cubic Y$_2$O$_3$ (Ia$\bar{3}$), copper dopant on an yttrium site, charge -1, spin 1/2, on the Y site with 6 O at a mean 2.28 Å, about C1 symmetry, nucleus: Cu with 4 O at 1.96 to 2.13 Å, part of the defect and with the most spin; PBEsol on HSE06 geometries (remark: transition-metal guests' couplings missed their lab check; much of the isotropic part may be the PAW potential's error; the orbital term is left out, and may be large); Fermi contact contribution to the ⁶³Cu hyperfine coupling -228 MHz
O vacancy near the interface between monoclinic ZrO$_2$(001) and amorphous SiO$_2$, ZrO$_2$ on top, 5.9 Å into the monoclinic ZrO2 from interface 2, at a site bonded to 3 Zr; TASK (remark: one site in one model; the same calculation in HSE06 missed its lab check); +2/+1 transition energy with respect to the valence-band top of monoclinic ZrO$_2$ 3.44 eV; +1/0 transition energy with respect to the valence-band top of monoclinic ZrO$_2$ 3.86 eV; 0/-1 transition energy with respect to the valence-band top of monoclinic ZrO$_2$ 4.71 eV; -1/-2 transition energy with respect to the valence-band top of monoclinic ZrO$_2$ 4.87 eV
NMe3 adsorbed on bare monoclinic ZrO2(-111), coverage 0.75 per nm², intact; ωB97M-V//r2SCAN+rVV10; E$_{ads}$ (negative for stable adsorption) -1.55 eV
amorphous indium gallium oxide with an atomic In:Ga ratio of 1:1, In atom (bonded to 6 O; 3.77 Å from the defect) at an O vacancy with one H 2.1 Å away (charge -1; as H on metal; the missing O was bonded to 3 Ga; the metals nearest to the vacant site are Ga at 1.7 Å, In at 1.7 Å, Ga at 2.7 Å, Ga at 3.3 Å and Ga at 3.4 Å); r2SCAN (remark: such values missed their lab check, which had only other elements; a learned potential made the glass; metals trap two of the electrons, and in HSE06 such forms are almost never as stable as charge +1; includes a lasting rearrangement of the glass); ¹¹⁵In nuclear quadrupole coupling constant (C_Q) 100 MHz; electric field gradient asymmetry parameter 0.47
bare α-quartz SiO2(0001), closed by siloxane bridges, reaction ZrCp(NMe2)3 → Zr(C5H5)(NMe2)2* + NMe2* (dissociative adsorption), 1.44 nm² cell; r2SCAN+rVV10; zero-point energy correction to the adsorption energy before reaction 0.01 eV
Ti$_3$SiC$_2$ (P6$_3$/mmc), vacancy-mediated molybdenum diffusion, on Si's site, paired with a vacancy of Si; optB86b-vdW on r2SCAN geometries (remark: not checked against measurements); impurity–vacancy binding energy (positive if attractive) 0.01 eV
gaseous PBr2, name: phosphorus dibromide; binary-encounter-Bethe (BEB) theory on G0W0 levels//ωB97X-D3(BJ) (remark: not checked against measurements); electron energy E$_{max}$ at peak ionization cross section 59 eV
hydroxylated monoclinic HfO$_2$($\bar{1}$11) surface with terminal and bridging OH densities of 2.3 and 2.3 nm⁻², respectively, reaction O-H* + O-Hf(OtBu)3* → (O)2Hf(OtBu)2* + tBuOH (later ligand exchange; following O-H* + Hf(OtBu)4 → O-Hf(OtBu)3* + tBuOH; the grafted Hf is bonded to two O of the surface), 1.31 nm² cell; r2SCAN+rVV10 (remark: may be largely strain; other bonds change too); zero-point energy correction to the reaction energy to the separated products 0.00 eV